Simulation summary

According to MACE-MPA-0 (machine-learned potential), a 2D form of ordered CrI0.5Cl2.5 (remark: doubtful: the cell and its end members may not have kept one structure) has an energy of mixing from CrCl3 and CrI3 as such sheets of 14.95 meV/atom.